Computed values

ZrSiO4 (space group F-43m) / GGA-PBE / electron effective mass m*: 0.67 m_e
cubic BaO3Ti (space group Pm-3m, cubic) / vdW-DF-cx / electron effective mass m*: 0.56 m_e; vs experiment: BaO3Ti (phase not stated): electron mass 10 m_e (smallest effective mass, slightly oxygen-deficient)
Pb3Se4Zn (space group P3m1, trigonal) / GGA-PBE / electron effective mass m*: 0.45 m_e
ordered Sr0.5Ca0.5ZrO3 (space group Fm-3m, cubic) / GGA-PBE / electron effective mass m*: 0.52 m_e